We ran GGA-PBEsol on a periodically ordered alloy containing 1 Li_Cu per 16 Cu lattice sites in Cu in Fm$\bar{3}$m, no. 225 (Cu$_{15}$Li, no net charge, symmetry Im-3m, stretched along [110], other stresses zero) (remark: not checked against measurements; earlier instabilities weren't tested) and found that its tensile σ$_{ideal}$ (first true-stress peak) is 5.27 GPa, its critical engineering strain ε$_c$ at peak tensile stress is 7.5 % and its solute-induced relative change in the host's ideal strength in tension is -7.1 %.

We ran optB88-vdW on rhombohedral Sb$_2$Te$_3$ in R$\bar{3}$m, no. 166 (tetradymite structure, uniaxial tension along [2$\bar{1}$$\bar{1}$0], other stresses relaxed) (remark: the same calculation in r2SCAN+rVV10 missed its lab check; in r2SCAN+rVV10 an instability sets in before the peak) and found that its tensile σ$_{ideal}$ (first true-stress peak) is 6.08 GPa.